Calculated properties

Within PBEsol on HSE06 geometries, the V(Si)–V(Ge) pair in zinc blende SiGe (#216) (an ordered alloy, charge +1, spin 1/2, about Cs symmetry, nucleus: Si with 3 Ge at 2.39 to 2.40 Å, with the most spin) is found to have a net spin on the atom (in its Voronoi cell) of 0.277 electrons. F on O's site next to interstitial H in monoclinic HfO2 (P21/c) (charge +1, spin 1/2, on the O site with 3 Hf at a mean 2.08 Å, about C1 symmetry, nucleus: Hf with 7 O at 2.05 to 2.27 Å, 5.66 Å from the atom with the most spin) was studied in DD-PBE0 on HSE06 geometries (remark: this charge is never the stable one), where its net spin on the atom (in its Voronoi cell) equals 0.009 electrons. The H(i)–Ag(Si) pair in silicon-I (charge -1, spin 1/2, about Cs symmetry, nucleus: Si with 4 Si at 2.35 to 2.36 Å, 3.8 Å from the atom with the most spin, mean of 2 alike, the higher in axial coupling's size of 2 such) was studied in DFT-HSE06 (remark: not fully relaxed), where its net spin on the atom (in its Voronoi cell) equals 0.015 electrons, its net s spin on the atom (in its PAW sphere) equals 0.001 electrons and its net p spin on the atom (in its PAW sphere) equals 0.006 electrons. Within DD-PBE0 on HSE06 geometries, interstitial Fe in β-Si3N4 (P63/m) (charge 0, spin 1, about S6 symmetry, nucleus: Si with 4 N at 1.73 to 1.75 Å, 2.77 Å from the atom with the most spin, mean of 6 alike) is found to have a net spin on the atom (in its Voronoi cell) of -0.017 electrons. B on Si's site next to Mg on Si's site in α-quartz SiO2 (P3221) (charge -2, spin 1/2, about C1 symmetry, nucleus: Si with 4 O at 1.59 to 1.63 Å, 3.09 Å from the atom with the most spin) was studied in PBEsol on HSE06 geometries, where its net spin on the atom (in its Voronoi cell) equals 0.000 electrons. The point defect O(C) in 3C-silicon carbide (3C polytype, charge +1, spin 1/2, about Td symmetry, nucleus: Si with 4 C at 1.87 to 1.89 Å, 3.09 Å from the atom with the most spin, mean of 12 alike) was studied in r²SCAN on HSE06 geometries (remark: the cell is far too small for this state), where its net spin on the atom (in its Voronoi cell) equals 0.010 electrons.